{"formula": "Na5In2Ga3O10(21-2) surface", "sg": "P-1", "xc": "r²SCAN+rVV10", "surface energy [J/m²]": 0.88}